First-principles data

1. orthorhombic ordered Ge0.25Si0.75O2 (010) surface [No. 71], 9.0 Å thick film: PBEsol electron affinity 4.72 eV
2. monoclinic Pd2Te2SeS [No. 6], Se-site P, 1 of 4 replaced: PBE density of states within about 0.4 eV of the Fermi level 0.419 states/eV per atom
3. orthorhombic CuInSe2 (100) surface [No. 31], 4.1 Å thick film: PBE+D3 electron affinity 4.11 eV [experiment: CuInSe2 (I-42d): electron affinity 4.6 eV]
4. hexagonal ZnTe (10-10) surface [No. 186], 11.1 Å thick film: PBEsol mean distance to the nearest neighbour 2.582 Å, distance between the film's outermost nuclei 9.124 Å, shortest distance between two atoms 2.518 Å
5. wurtzite AlSb (11-20) surface, 13.1 Å thick film: PBEsol electron affinity 3.91 eV [experiment: AlSb (F-43m): electron affinity 3.64 eV]
6. SnGeS2Se2 [Pm], sheet, 3 layers: PBE+D3(BJ) (remark: doubtful: the gap is so narrow that the bands may be crossed or inverted) calculated band gap 0.06 eV
7. cubic CsO4Cl [F-43m], (110) surface, 5.7 Å film: PBE+D3(BJ) (remark: doubtful: the cells may differ in a second way, such as a distortion that only some of them made, so their differences needn't come from the stated change) calculated band gap 5.48 eV
8. tetragonal LaRu2P2 (101) surface [No. 139], 3.8 Å thick film: r2SCAN density of states within about 0.2 eV of the Fermi level 0.985 states/eV per atom
9. SnO2 [P3221]: LDA calculated widest gap near the Fermi level 1.948 eV, calculated gap between filled and empty levels 1.948 eV [experiment: SnO2 (rutile, P42/mnm): band gap 3.5 eV]
10. trigonal AgBiAsI [No. 156]: PBE formation energy -0.14 eV per atom
11. β-MgCl2 [No. 164], 2D slab, 1 monolayer: rev-vdW-DF2 calculated band gap 5.96 eV [experiment: bulk MgCl2 (R-3m): band gap 9.2 eV]
12. AuCu I (110) surface, 12.0 Å thick film: PBEsol work function 4.93 eV